{"formula": "anatase TiO2 supercell of 8 formula units with 2 Ti replaced by In and 2 Li added interstitially", "case": "most stable of the configurations tested, unstressed, P1 space group, axes in the ideal anatase setting with a ≤ b", "xc": "PBEsol", "remark": "the same calculation in r2SCAN+rVV10 missed its lab check", "a-axis soft-mode frequency [cm⁻¹]": 70, "soft-mode frequency (E ∥ b) [cm⁻¹]": 233, "wavenumber of the soft transverse optical phonon polarised along c [cm⁻¹]": 372, "ratio of the soft-mode dielectric strength to the ionic permittivity along a": 0.10, "relative weight of the soft mode in the phonon part of the permittivity (E ∥ b)": 0.12, "Δε_soft/ε_ion along c": 0.13}
{"formula": "Ruddlesden-Popper Sr3Ti2O7", "case": "(001) film at -0.5% biaxial strain, space group I4/mmm, the ideal Ruddlesden-Popper cell's axes a ≤ b", "xc": "r2SCAN+rVV10", "remark": "this method missed its lab check; r2SCAN+rVV10 missed a lab check of how strain shifts anatase's soft mode", "a-axis soft-mode frequency [cm⁻¹]": 140, "soft-mode frequency (E ∥ b) [cm⁻¹]": 140, "wavenumber of the soft transverse optical phonon polarised along c [cm⁻¹]": 198, "ratio of the soft-mode dielectric strength to the ionic permittivity along a": 0.37, "relative weight of the soft mode in the phonon part of the permittivity (E ∥ b)": 0.37, "Δε_soft/ε_ion along c": 0.33}
{"formula": "16-formula-unit anatase TiO2 cell containing 2 Gd_Ti and 1 oxygen vacancy (V_O)", "case": "most stable of the configurations tested, unstressed, P1 space group, axes in the ideal anatase setting with a ≤ b", "xc": "r2SCAN+rVV10", "remark": "this method missed its lab check; the anatase cell is probably only metastable; the cell is polar, so this may be a frozen ferroelectric's response", "a-axis soft-mode frequency [cm⁻¹]": 261, "soft-mode frequency (E ∥ b) [cm⁻¹]": 246, "wavenumber of the soft transverse optical phonon polarised along c [cm⁻¹]": 348, "ratio of the soft-mode dielectric strength to the ionic permittivity along a": 0.21, "relative weight of the soft mode in the phonon part of the permittivity (E ∥ b)": 0.18, "Δε_soft/ε_ion along c": 0.18}
{"formula": "TiO2 in the rutile structure with Al on 2 of the Ti sites and 1 O site left vacant in 8 formula units", "case": "lowest-energy configuration found, (110) film under 0% biaxial strain, space group Cm, ideal rutile axes with a ≤ b", "xc": "r2SCAN+rVV10", "remark": "this method missed its lab check; r2SCAN+rVV10 missed a lab check of how strain shifts anatase's soft mode; undoped rutile TiO2 comes out much too soft", "a-axis soft-mode frequency [cm⁻¹]": 275, "soft-mode frequency (E ∥ b) [cm⁻¹]": 275, "wavenumber of the soft transverse optical phonon polarised along c [cm⁻¹]": 131, "ratio of the soft-mode dielectric strength to the ionic permittivity along a": 0.15, "relative weight of the soft mode in the phonon part of the permittivity (E ∥ b)": 0.15, "Δε_soft/ε_ion along c": 0.22}